With r2SCAN meta-GGA, we obtain for Rb2VF2Cl4 in C2/m a net spin moment of 0.11 μB per atom.
With HSE06 hybrid DFT, we obtain for a neutral In vacancy (11-fold site) in ZrPtIn5 in P4/mmm (28-site supercell, all Δμ = 0 relative to the elemental phases) (remark: doubtful: it includes the strain energy of another functional's geometry) a defect formation enthalpy ΔHf of 0.22 eV.
Calculations on the (10-10) face of RhZn2Al6 in P-62m (6.1 Å thick film) with HSE06 hybrid DFT yield a WF of 4.45 eV.
With DFT-LDA, we obtain for Cd incorporated on the Ga sublattice (site 2 of 2) in GaSH in P1 (1 of 8 replaced) (remark: doubtful: the moment doesn't fit the electron count, so bands are partly filled on this k-mesh) a calculated largest gap near EF of 1.342 eV and a calculated highest occupied to lowest unoccupied eigenvalue gap of 0.000 eV.
Calculations on Zr incorporated on the Fe sublattice in R-phase bismuth iron oxide (1 of 8 replaced) with HSE06 hybrid DFT (remark: doubtful: it includes the strain energy of another functional's geometry) yield a substitution energy E_sub of -4.18 eV.
Calculations on the (010) face of bowieite (dirhodium trisulfide) (11.9 Å thick film) with r2SCAN meta-GGA yield a VBM depth below vacuum of 5.66 eV.
Calculations on the (10-10) face of Sc3PtGa2Al3 in P-62m (17.3 Å thick film) with r2SCAN+D3(BJ)-ATM yield a DOS near EF (about ±0.2 eV) of 0.436 states/eV per atom.
Calculations on the (100) face of Ba3LaO4 in I4/mmm (13.4 Å thick film) with DFT (PBEsol) yield a DOS near EF (about ±0.2 eV) of 0.310 states/eV per atom.
Calculations on a neutral Ba vacancy (next to 8 Ba) in ordered Ba0.75Sr0.25 in Cmcm (32 atoms/cell) with r2SCAN meta-GGA yield an average outward movement of the atoms coordinating the defect site of -0.186 Å and a maximum host-atom displacement Δr_max of 0.251 Å.
Calculations on the (11-20) face of HgZn2S2Se in R3m (7.9 Å thick film) with HISS yield a VBM depth below vacuum of 6.53 eV.
Calculations on the (100) face of Ni5Ge in C2/m (3.7 Å thick film) with DFT (PBEsol) yield a WF of 4.48 eV.
With r2SCAN+rVV10, we obtain for Zn incorporated on the Co sublattice in CoSi4 in I4/mmm (1 of 5 replaced) a DOS near EF (about ±0.4 eV) of 0.334 states/eV per atom.
Calculations on Sr2Zr2Sb2OF2 in I4/mmm with DFT (PBEsol) yield a DOS near EF (about ±0.2 eV) of 0.328 states/eV per atom, a GH of 30.03 GPa, an E_Hill of 78.65 GPa, an elastic constant C11 of 135.0 GPa, an elastic constant C12 of 93.50 GPa and an elastic constant C13 of 40.95 GPa.
Calculations on a sheet of ScTe3 in Cmcm (1 layer) with HSE06+D3(BJ) (remark: doubtful: it includes the strain energy of another functional's geometry) yield a formation energy of -0.77 eV/atom.
With r2SCAN+rVV10, we obtain for a neutral Ni vacancy in Pt2Ni2Cu2Al9 in P-3m1 (45-site supercell, all Δμ = 0 relative to the elemental phases) a defect formation enthalpy ΔHf of 2.35 eV.
With r2SCAN meta-GGA, we obtain for Y3ScBiTe3 in Amm2 a volume per atom of 28.9 Å³/atom.